Simulation summary

Calculations on a thin film exposing the (110) face of TaPd2Zn intermetallic (~8 Å thick, outermost Pd replaced by Rh) with r²SCAN yield a density of states within about 0.2 eV of the Fermi energy of 0.699 states/eV per atom. With DFT-LDA, we obtain for the (001) face of ordered LiTe0.5S1.5 in P21/c (3.8 Å thick film) an E_vac − E_CBM of 4.10 eV.